With r2SCAN+rVV10 on rev-vdW-DF2 geometries, we obtain for an ordered monolayer of the thiol C6H6S (R-SH → RS* + H*, R = phenyl, H* on a surface anion) on bare (1-102)-oriented α-Al2O3 substrate (remark: this kind of calculation missed its lab check) a preferred areal density based on per-molecule energy (2.74 versus 4.11) of 2.74 molecules/nm².
With r2SCAN+rVV10, we obtain for the band of the Hf-Cl stretch of Cl bonded to Hf (mixed with the motion of the slab's own bonds; 3 modes per cell) at the reacting site after the step Al-O-H* + HfCl4 → Al-O-HfCl3* + HCl (earlier: AlMe3 monomer binds at O-H and loses Me as CH4, then H2O replaces the grafted group's Me with OH, releasing CH4 (twice)) on hydroxylated α-cristobalite SiO2(101) (single silanols, 4.9 OH/nm²) (1.6 nm² surface cell) (remark: such values missed their lab check in r2SCAN+rVV10; the product may have lower forms; less sure, as it couples to atoms that were held) a harmonic vibrational frequency of the band's lowest mode of 353 1/cm, an ω_harm (highest mode of the band) of 384 1/cm, an ω_harm for an E-field along the surface normal of 380 1/cm and a harmonic vibrational wavenumber for polarisation in the surface plane of 357 1/cm.
With ωB97X-D3(BJ), we obtain for the homogeneous gas reaction in which RhH(PF3)3 oxidatively adds H2 to afford RhH3(PF3)3 a hydrogen–hydrogen distance for the ruptured bond in the reaction product of 2.03 angstrom, a H–H Mayer bond order in the product (cleaved bond) of 0.03, a d(Rh–H) of the new bond in the product of 1.58 angstrom, a Mayer's bond order for the new rhodium-hydrogen bond in the reaction product of 0.84 and a net atomic charge of Rh in the product from Hirshfeld population analysis of 0.04 e.
Calculations on rock-salt AlN co-doped with 16.7 at.% Zn and 16.7 at.% Ge (cation basis) (fully relaxed, single Al32Zn8Ge8N48 SQS) with r2SCAN+rVV10 (remark: this method missed its lab check) yield a total energy relative to the wurtzite structure of 490.0 meV per formula unit.
With DFT (PBEsol), we obtain for Si diffusion along the bcc Mo Σ3[1-10](112) STGB (remark: the same calculation in r2SCAN missed its lab check) a migration barrier of the Si_Mo–V_Mo complex in the [1-10] direction of 1.38 eV, a migration barrier of the Si_Mo–V_Mo complex in the [11-1] direction of 1.30 eV, a Si interstitial(cy) migration barrier along [1-10] of 1.27 eV and a Si interstitial(cy) migration barrier along [11-1] of 1.34 eV.
Calculations on Cd_C in cubic diamond (carbon) (total spin moment of 3 μB in the +1 charge state and 2 μB in the 0 charge state) with HSE06 hybrid DFT (remark: such values missed their lab check) yield a lattice relaxation energy in charge state +1, starting from the relaxed structure of charge state 0 of 0.13 eV, a HR factor, q = +1, starting at the q = 0 geometry of 2.2, an accepting-mode phonon energy ħΩ for charge state +1, along the +1/0 configuration coordinate of 58 meV, a lattice relaxation energy in charge state 0, starting from the relaxed structure of charge state +1 of 0.13 eV, a HR factor, q = 0, starting at the q = +1 geometry of 2.2 and an accepting-mode phonon energy ħΩ for charge state 0, along the +1/0 configuration coordinate of 59 meV.
Calculations on Al6Re (space group Cmcm) (stoichiometric crystal) with RPBE + transition-state theory with r2SCAN vibrations (remark: the same calculation in r2SCAN missed its lab check on diffusion in compounds; a lower path may exist) yield a local Arrhenius slope at 300 °C, as an activation energy, of the net-transport (not tracer) diffusivity of Al in the b direction of 1.61 eV, a log₁₀ of the b-axis Al diffusivity for net mass transport (not the tracer diffusivity) in cm²/s at 100 °C of -23.7, a log₁₀ of the b-axis Al diffusivity for net mass transport (not the tracer diffusivity) in cm²/s at 300 °C of -16.1 and a log₁₀ of the b-axis Al diffusivity for net mass transport (not the tracer diffusivity) in cm²/s at 400 °C of -14.0.
With r2SCAN+rVV10, we obtain for the 180° domain boundary on (11-20) in wurtzite Al0.667Mg0.167Hf0.167N (armchair inversion domain wall, one random 240-site supercell) (remark: not checked against measurements) an EDW of 248 mJ/m² and a mean energy barrier for one-step propagation of a planar domain wall of 158 mJ/m².
Calculations on a Ga atom (in C4H12GaN2; bonded to 2 N, and to 2 O of the surface) of the adsorbed product of the step O-H* + Ga(NMe2)3 → O-Ga(NMe2)2* + HNMe2 on hydroxylated wurtzite ZnO(0001), with 5.6 bridging OH per nm² (coverage 0.92 per nm²) with r2SCAN on r2SCAN+rVV10 geometries (remark: the slab has an unscreened polarization field; the product may have lower forms) yield a net Bader charge of the gallium atom in the ground state of 1.76 e, a Bader atomic charge q(Ga) in the core-hole final state, hole charge counted of 2.11 e and a ΔN_Bader of the adsorbate (core-hole state minus ground state, overestimates charge transfer) of 0.33.
Calculations on the etch step SF6(g) → 4 F (each on 1 Si) + SF2 (on 1 C) (SF6 breaking its S-F bond) on bare 4H-SiC(11-20) (1.07 nm² cell) with RPBE//r2SCAN+rVV10 (remark: not checked against measurements; a spin crossing wasn't calculated) yield an activation energy Ea, referenced to the adsorbed state of 0.24 eV, a saddle-point energy relative to the separated reactants of 0.44 eV and an overall activation energy, taken as the largest climb from any state to a later one of 0.44 eV.
Calculations on gaseous Pd(OH)(Me-amd) (name: (N,N'-dimethylacetamidinato)(hydroxo)palladium) with ωB97M-V//ωB97X-D3(BJ) yield a proportion of N 2p character in the extra electron's orbital in the optimised anion structure of 55 %, a proportion of Pd 4d character in the extra electron's orbital in the optimised anion structure of 32 %, a proportion of H 1s character in the extra electron's orbital in the optimised anion structure of 6 % and a root-mean-square radius of the excess electron's orbital at the optimized anion geometry of 2.0 angstrom.
With HISS, we obtain for H_i near a-SiO2 on β-Ga2O3(-201) (5.2 Å into the β-Ga2O3 from interface 1, bonded to 1 O at charge +1, bonded to 1 Ga at charge -1) (remark: one site in one model; the H stays a proton, with its electrons on the stack's own atoms; its depth differs with its charge; the same calculation in HSE06 missed its lab check) an effective electron correlation energy, U_eff, of the defect in charge state 0 of -2.26 eV.
With RPBE on rescaled rev-vdW-DF2 geometries, we obtain for Cu(100) with one top-layer Cu atom replaced by H (H relaxed to one side of the vacancy, including the energy of vacancy formation) (remark: the same calculation in rev-vdW-DF2 missed its lab check on pure metals) an energy to substitute H for Cu, with H from ½ H2(g) and Cu returned to Cu(s) of 0.41 eV and an energy of segregation from the corresponding site 5.4 Å deep to this site (negative if favorable) of -0.88 eV.
With r2SCAN meta-GGA, we obtain for Ni interstitial in a-Y2Si2O7 (charge state q = +3, electron chemical potential at midgap, average over the cells' most stable sites) (remark: not checked against measurements; a learned potential made the glass) a solution energy relative to bulk Ni of 3.72 eV and an insertion energy relative to an isolated Ni atom of -0.87 eV.
Calculations on the band of the symmetric Ru-Ti stretch of Ti bonded to two Cl and four Ru (mixed with the symmetric Ti-Cl stretch of Cl bonded to Ru and Ti; one mode per cell) at the reacting site before the step TiCl2* → TiCl* + Cl* (earlier: TiCl4 dissociates at its bond to Cl, then the fragment gives Cl to the face) on adsorbate-free Ru(0001) (1.0 nm² surface cell) with DFT (PBEsol) (remark: not checked against measurements) yield an infrared intensity I⊥ (per cell, field perpendicular to the surface plane) of 9.3 km/mol.
Calculations on gaseous W(CO)4(PMe3) (name: tetracarbonyl(trimethylphosphine)tungsten) with binary-encounter-Bethe (BEB) theory on G0W0 levels//ωB97X-D3(BJ) (remark: not checked against measurements) yield a total ionization cross section at an incident electron energy of 8 eV of 0.421 Å², a total ionization cross section at an incident electron energy of 10 eV of 1.80 Å², a total ionization cross section at an incident electron energy of 12 eV of 3.25 Å², a total ionization cross section at an incident electron energy of 15 eV of 5.80 Å², a total ionization cross section at an incident electron energy of 20 eV of 12.6 Å² and a total ionization cross section at an incident electron energy of 30 eV of 22.5 Å².
With PBEsol ΔSCF on r2SCAN+rVV10 geometries, we obtain for a Cl atom (in Cl3Si; bonded to Si; one of 2 alike) of reacted SiCl4 (split into Cl3Si (on Ga and N) and Cl (on Ga)) on clean (10-10) surface of GaN (surface coverage 1.01 nm⁻²) (remark: its lab check passed, but had no case like this; other products may be lower) a Cl 2p3/2 core-level binding energy (CLBE, from the surface's pre-adsorption vacuum level, aligned to one measured peak) of 204.96 eV.
Calculations on zinc on the aluminum site near the interface of a-Al2O3 on a-InGa3Zn2O8 (2.0 Å into the amorphous Al2O3 from interface 2, at a site bonded to 4 O, Fermi level at the VBM of amorphous InGa3Zn2O8, against hcp Zn and fcc Al) with HISS (remark: one site in one model; not converged with the cell's size; a hybrid's energy for a metal is a doubtful reference; not checked against measurements) yield a formation energy (q = +1) of 3.45 eV.
With HSE06 ΔSCF on r2SCAN+rVV10 geometries, we obtain for an F atom (bonded to 2 In of the surface) of reacted XeF2 (split into FXe (on O) and F (on In)) on bare (111) surface of cubic bixbyite In2O3 (surface coverage 0.56 nm⁻²) (remark: its lab check passed, but had no case like this; other products may be lower) a F 1s core-level binding energy (CLBE, from the surface's pre-adsorption vacuum level, aligned to one measured peak) of 688.53 eV.
Calculations on boron hopping between interstitial positions in Ni2Al3 (space group P-3m1) (ground state B on an Ni site with that Ni atom ejected, highest saddle for diffusion in the (001) plane, B coordinated by 3 Ni and 3 Al, host Al relaxed off lattice sites) with r2SCAN meta-GGA yield a q_Bader(B) of -1.21 e and a boron atomic volume V from Bader partitioning of 13.6 Å³.
With r2SCAN+rVV10//rev-vdW-DF2, we obtain for the reaction Ni(dmap)2* → Ni(dmap)* + dmap* on Al/Ni-terminated NiAl(110) precovered with 1.8 CH3CH(CH2)CH3 per nm² (1.64 nm² cell, dmap: 1-dimethylamino-2-propoxide) (remark: the same calculation in rev-vdW-DF2 missed its lab check on clean surfaces' barriers; the path may rise further; only an estimate, as no saddle converged; DFT didn't follow the whole path) an Ea from the adsorbed reactant of 0.22 eV.
Calculations on a single Al adatom on Al(111) with Zr in a quarter of its top layer with transition-state theory on PBEsol with r2SCAN+rVV10's prefactor (remark: not checked against measurements; the added element's arrangement is assumed) yield a hopping rate per path in the easiest direction at 25 °C of 1.5e+10 s⁻¹, a hopping rate per path in the easiest direction at 100 °C of 4.8e+10 s⁻¹ and a hopping rate per path in the easiest direction at 250 °C of 1.8e+11 s⁻¹.
With r2SCAN-D4//ωB97X-D3(BJ), we obtain for the product complex for the gas-phase protonolysis reaction InHF2 + H2 → InH2F + HF (singlet spin state) (remark: not checked against measurements) a 298 K enthalpy referenced to the isolated reactants of -21.3 kJ/mol.
Calculations on SiOC(CH3)(CHC(CH3)(O)) adsorbed on Co/Si-terminated CoSi2(110) with rev-vdW-DF2 yield a net atoms-in-molecules (AIM) charge of the adsorbate of -0.85 e, a ΔΦ (after minus before adsorption) at one adsorbate per 1.21 nm² of -0.46 eV and a highest-frequency harmonic mode of the adsorbate of 3052 1/cm.
Calculations on the reaction CH3CH2OH* → CH3CH2O* + H* on Rh(111) precovered with 3.0 PF3 per nm² (1.01 nm² cell) with RPBE//rev-vdW-DF2 yield an activation barrier for the back reaction starting from separately adsorbed products of 0.94 eV and a ΔETS relative to the clean surface (gas-phase reference for both) of 0.07 eV.
With r2SCAN + T-matrix and Boltzmann transport, we obtain for As_O in monoclinic zirconia (space group P2_1/c) (O site with CN = 3, charge q = +5, As off-site after optimization, akin to a close interstitial–vacancy pair, carrier scattering excluded, defect conc. 1E20/cm³, directional avg.) (remark: this method missed its lab check on dopants that give free carriers; the host's anharmonic force constants fit less well than usual) a κL (300 K, defect mass perturbation only) of 9.97 W/m·K.
Calculations on the gas-phase silylation Ir(hfac)(CO)2 + SiH4 → Ir(SiH3)(CO)2 + Hhfac (Hhfac: hexafluoroacetylacetone (enol), hfac: hexafluoroacetylacetonate) with r2SCAN-D4//ωB97X-D3(BJ) (remark: not checked against measurements) yield a ΔHTS (298 K, singlet, step 1 of 2, vs. separated reactants) of 45.2 kJ/mol.
With r2SCAN-D4//ωB97X-D3(BJ), we obtain for the gas-phase reaction Nb(NH2)Cl4 + NH3 → Nb(NH2)2Cl3 + HCl (remark: the same calculation in ωB97M-V missed its lab check on activation energies; the saddle lies below the separated products; a lower saddle may exist) an activation enthalpy at 298 K relative to the separated reactants on the singlet surface of 45.0 kJ/mol.
Calculations on the reaction Cu(hfac)2* → Cu(CF3C(O)CC(CF3)O)(hfac)* + H* on Al-terminated θ-CuAl2(001) precovered with 1.6 CH3CH(CH2)CH3 per nm² (1.83 nm² cell, hfac: hexafluoroacetylacetonate) with harmonic transition-state theory on RPBE//rev-vdW-DF2 (remark: the surface itself rearranges; an adsorbed state may be short-lived; it may split as it lands; the layer has a lower arrangement that the search missed; the layer rearranges into a lower form than its reference; may be too fast, as any rise to the separated fragments isn't counted) yield a 200 °C forward rate constant, log10(k/s⁻¹) of -9.6, a 300 °C forward rate constant, log10(k/s⁻¹) of -5.7 and a 400 °C forward rate constant, log10(k/s⁻¹) of -2.9.
Calculations on ring-opening of surface-bound cyclo[CCCHCHCH] into CHCHCHCC* on the hafnium/nitrogen-terminated (100) facet of HfN with harmonic transition-state theory on optB88-vdW//rev-vdW-DF2 (remark: the same calculation in rev-vdW-DF2 missed its lab check on barriers; the saddle has no imaginary mode on a rigid slab; the barrier may be too low, as DFT didn't follow the whole path) yield a 200 °C forward rate constant, log10(k/s⁻¹) of 2.3, a 300 °C forward rate constant, log10(k/s⁻¹) of 4.3, a 400 °C forward rate constant, log10(k/s⁻¹) of 5.7 and a log10 of the reverse rate constant in s⁻¹ at 300 °C of 6.3.
With ωB97X-D3(BJ), we obtain for gas-phase ligand exchange between RuCl4 and GeH4 to form RuHCl3 and GeH3Cl (remark: a ground state's spin is unsure; spin-contaminated) an entropy of the singlet transition state relative to the separated reactants at 298 K and 1 bar of -140.8 J/(mol K) and a ZPVE term in the enthalpy barrier for the singlet channel with respect to infinitely separated reactants of 7.4 kJ/mol.
With r2SCAN+rVV10, we obtain for HfO2 in the tetragonal P42/nmc structure with Nd replacing 6.25% of the cations, charge-balanced by vacancies on 1.56% of the O sites (Hf30Nd2O63 SQS supercell, one configuration, matched to the polar phase's (111) plane at -2% biaxial strain, own lowest-energy orientation) (remark: this method missed its lab check; the tetragonal cell is distorted, and is tetragonal only on average) a total energy relative to the ferroelectric orthorhombic (Pca2_1) film of 10.0 meV per formula unit.